Computed values

1. BiScO4 (Cmmm): r²SCAN+rVV10 G 79 GPa, Young's modulus 206 GPa
2. cubic Co2LiGe (Fm-3m): r2SCAN G 105 GPa, Young's modulus 249 GPa
3. orthorhombic HfCrAgS4 (Imma): r2SCAN G 28 GPa, Young's modulus 75 GPa
4. tetragonal ZnBe2Ru (P4/mmm): r2SCAN G 108 GPa, Young's modulus 271 GPa
5. NaNi5Ge3 (Cmcm): r2SCAN G 43 GPa, Young's modulus 115 GPa
6. rhombohedral Al5MgO7N (R3m): r2SCAN G 122 GPa, Young's modulus 308 GPa
7. orthorhombic AlPr2Te (Cmcm): r2SCAN G 33 GPa, Young's modulus 84 GPa
8. orthorhombic SnCu5Y (Pnma): PBEsol G 50 GPa, Young's modulus 131 GPa
9. cubic BeCo2Ti (Fm-3m): r2SCAN G 126 GPa, Young's modulus 315 GPa
10. orthorhombic Ca4CN4 (Pnma): r²SCAN+rVV10 G 31 GPa, Young's modulus 82 GPa
11. Sc8Ni2Ru (C2/m): r2SCAN G 28 GPa, Young's modulus 75 GPa
12. orthorhombic CaTeO3 (Pca21): r²SCAN+rVV10 G 17 GPa, Young's modulus 42 GPa
13. rhombohedral Mn3CeBa4O12 (R-3m): r²SCAN+U G 44 GPa, Young's modulus 117 GPa
14. pyrite-type PdAs2: r²SCAN+rVV10 G 66 GPa, Young's modulus 168 GPa
15. trigonal Ca2BaBr6 (P-31m): r²SCAN+rVV10 G 8 GPa, Young's modulus 21 GPa
16. trigonal Sr2BaO3 (P-3m1): r²SCAN+rVV10 G 51 GPa, Young's modulus 129 GPa
17. PrAgAsP (Pnma): r²SCAN+rVV10 G 52 GPa, Young's modulus 131 GPa
18. tetragonal Gd4Te7 (P-4m2): r2SCAN G 29 GPa, Young's modulus 74 GPa
19. tetragonal Cu2YGe2 (I4/mmm): r2SCAN G 62 GPa, Young's modulus 156 GPa
20. alpha-GaO2H: r2SCAN G 83 GPa, Young's modulus 207 GPa
21. cubic Mo2MgO4 (Fd-3m): r²SCAN+U+rVV10 G 41 GPa, Young's modulus 113 GPa
22. monoclinic Bi8Ga15NbP8 (C2): r²SCAN+rVV10 G 35 GPa, Young's modulus 89 GPa
23. tetragonal TiMg2O4 (P4122): r2SCAN G 79 GPa, Young's modulus 203 GPa
24. LaAg(CO3)2 (Pmc21): r²SCAN+rVV10 G 27 GPa, Young's modulus 74 GPa